{"compound": "Al2TeSe2", "space_group": "I41md", "method": "DFT-r2SCAN", "compression modulus [GPa]": 27}
{"compound": "LaPd6Si4", "space_group": "P-6m2", "method": "DFT (LDA)", "compression modulus [GPa]": 185}
{"compound": "MoAg8Ge7Si8P24", "space_group": "Cm", "method": "DFT-r2SCAN", "compression modulus [GPa]": 87}
{"compound": "Hf4C3O", "space_group": "Cmmm", "method": "DFT-r2SCAN", "compression modulus [GPa]": 242}
{"compound": "Ti8ON3", "space_group": "C2/m", "method": "DFT-r2SCAN", "compression modulus [GPa]": 191}
{"compound": "ErNiIn", "space_group": "P-62m", "method": "r2SCAN+rVV10", "compression modulus [GPa]": 102}
{"compound": "Dy5GeSe4", "space_group": "I4/m", "method": "r2SCAN+rVV10", "compression modulus [GPa]": 86}
{"compound": "KAg", "space_group": "R-3m", "method": "DFT-r2SCAN", "compression modulus [GPa]": 8}
{"compound": "MnAu8", "space_group": "I4/mmm", "method": "DFT-r2SCAN", "compression modulus [GPa]": 147}
{"compound": "CuSnF6", "space_group": "P-1", "method": "r2SCAN+rVV10", "compression modulus [GPa]": 38}
{"compound": "Hf3Se2", "space_group": "P63/mmc", "method": "DFT-r2SCAN", "compression modulus [GPa]": 129}
{"compound": "La2SiO4Se", "space_group": "Pbcm", "method": "DFT-r2SCAN", "compression modulus [GPa]": 104}
{"compound": "In24IrAs7Se24", "space_group": "Cm", "method": "r2SCAN+rVV10", "compression modulus [GPa]": 33}
{"compound": "Be8Al8VSi7N24", "space_group": "P1", "method": "DFT-r2SCAN", "compression modulus [GPa]": 218}
{"compound": "W2B", "space_group": "I4/mcm", "method": "DFT-PBEsol", "compression modulus [GPa]": 349}
{"compound": "Fe2MoO4", "space_group": "Cm", "method": "DFT-r2SCAN", "compression modulus [GPa]": 188}
{"compound": "AgZn3GaSe5", "space_group": "P1", "method": "r2SCAN+rVV10", "compression modulus [GPa]": 64}
{"compound": "La5Te4I", "space_group": "R-3m", "method": "r2SCAN+rVV10", "compression modulus [GPa]": 58}
{"compound": "Na2W2O7", "space_group": "Cmc21", "method": "DFT-r2SCAN", "compression modulus [GPa]": 88}
{"compound": "Au2TiAl", "space_group": "Fm-3m", "method": "DFT-r2SCAN", "compression modulus [GPa]": 156}
{"compound": "Ca2BiCrO6", "space_group": "Cmc21", "method": "r2SCAN+rVV10", "compression modulus [GPa]": 82}
{"compound": "HgZn2Se3", "space_group": "Cc", "method": "r2SCAN+rVV10", "compression modulus [GPa]": 63}
{"compound": "BiCu2O4", "space_group": "I41/a", "method": "r2SCAN+rVV10", "compression modulus [GPa]": 162}
{"compound": "V3Cr3Si2", "space_group": "R32", "method": "DFT-r2SCAN", "compression modulus [GPa]": 239}